Calculated properties

We ran HSE06 on r2SCAN+rVV10 geometries on polar orthorhombic HfO2 doped with 6.25% Y (cation-site basis) with both compensating (1.56%) and uncompensated (3.12%) vacancies on the O sites (zero external stress, single Hf30Y2O61 SQS cell, concerted ferroelectric switching via tetragonal geometry) (remark: an electronic state is unsure) and found that its calculated bandgap (at the transition state) is 1.62 eV.

When antipolar orthorhombic (Pbca) Hf0.5Zr0.5O2 with Al on 9.38% of the cation sites and P on 9.38% of the cation sites (stress-free, one quasi-random Hf13Zr13Al3P3O64 cell) is calculated with HSE06 on r2SCAN+rVV10 geometries (remark: not checked against measurements), the calculated bandgap (counting any defect levels) is 5.02 eV.

We ran DFT (r2SCAN) on antipolar orthorhombic (Pbca) ZrO2 with Er on 12.5% of the cation sites and compensating vacancies on 3.12% of the O sites (stress-free, one quasi-random Zr28Er4O62 cell) (remark: not checked against measurements; 4f levels left out) and found that its calculated bandgap (counting any defect levels) is 4.21 eV.

We ran DD-PBE0 on r2SCAN+rVV10 geometries on the Ruddlesden-Popper phase Sr3Ti2O7 ((001) film at -3% biaxial strain, space group Ccce) (remark: not checked against measurements) and found that its calculated bandgap is 3.96 eV.

We ran G0W0@PBEsol on r2SCAN+rVV10 geometries on a superlattice of alternating rutile TiO2 and HfO2 layers in the (100) orientation (1 and 1 cation planes in turn, stress-free, space group Cmm2) (remark: not checked against measurements) and found that its calculated bandgap is 4.68 eV.

We ran DFT (LDA) on Er-doped m-ZrO2 (P21/c), 6.25 cat% Er, with 1.56% compensating O vacancies (film constrained in plane to the (111) net of the polar phase, biaxially strained by +2%, own lowest-energy orientation, alloy modeled by one Zr30Er2O63 SQS) (remark: not checked against measurements; 4f levels left out) and found that its calculated bandgap (counting any defect levels) is 3.50 eV.

We ran DD-PBE0 on r2SCAN+rVV10 geometries on perovskite-type CaTiO3 co-doped on the Ti sublattice with 1 Al and 1 Ta per 8 formula units (lowest-energy configuration in the search, zero-stress geometry, symmetry P-1) (remark: not checked against measurements) and found that its calculated bandgap is 3.90 eV.

We ran DFT-PBEsol on monoclinic ZrO2, space group P21/c, with Sc on 3.12% and Ta on 3.12% of cation sites (stress-free, Zr30ScTaO64 SQS supercell, one configuration) (remark: not checked against measurements) and found that its calculated bandgap (counting any defect levels) is 3.49 eV.

We ran HSE06 on r2SCAN+rVV10 geometries on wurtzite GaN with B on 20.8% of the cation sites (stress-free, one quasi-random Ga38B10N48 cell) (remark: this method missed its lab check) and found that its calculated bandgap (counting any defect levels) is 3.49 eV.

When Cd-doped m-ZrO2 (P21/c), 6.25 cat% Cd, with 3.12% compensating O vacancies (stress-free, Zr30Cd2O62 SQS supercell, one configuration) is calculated with HSE06 on r2SCAN+rVV10 geometries (remark: not checked against measurements), the calculated bandgap (counting any defect levels) is 4.72 eV.

When polar orthorhombic (Pca21) Hf0.5Zr0.5O2 with Be on 3.12% of the cation sites and compensating vacancies on 1.56% of the O sites ((001) film, 0% biaxial strain, one Zr16Hf15BeO63 SQS) is calculated with HSE06 on r2SCAN+rVV10 geometries (remark: not checked against measurements), the calculated bandgap (counting any defect levels) is 5.44 eV.

When ZrO2 (T phase, P42/nmc symmetry) (polar-phase (001) in-plane lattice, ε∥ = -2%, this phase in its lowest-energy epitaxial orientation) is calculated with HSE06 on r2SCAN+rVV10 geometries (remark: not checked against measurements), the calculated bandgap is 5.67 eV.

We ran r2SCAN+rVV10 on Ti-substituted Pca2₁ HfO2, 6.25% of cation sites ((111) film, +2% biaxial strain, one Hf30Ti2O64 SQS) (remark: not checked against measurements) and found that its calculated bandgap (counting any defect levels) is 3.37 eV.

When wurtzite ZnO alloyed with Mg at 16.7% of the cation sites ((0001) film, -1% biaxial strain, one Zn40Mg8O48 SQS) is calculated with HSE06 on r2SCAN+rVV10 geometries (remark: this method missed its lab check), the calculated bandgap (counting any defect levels) is 2.95 eV.

When (Lu, Nb)-codoped t-ZrO2 (P42/nmc) with dopants on 6.25% and 6.25% of cation sites, respectively (stress-free, Zr28Lu2Nb2O64 SQS supercell, one configuration) is calculated with hybrid DFT (HSE06) (remark: not checked against measurements), the calculated bandgap (counting any defect levels) is 4.97 eV.

We ran HSE06 on r2SCAN+rVV10 geometries on the perovskite modification of BaZrO3 ((001) film, -1% epitaxial strain, I4/mcm structure) (remark: not checked against measurements) and found that its calculated bandgap is 4.81 eV.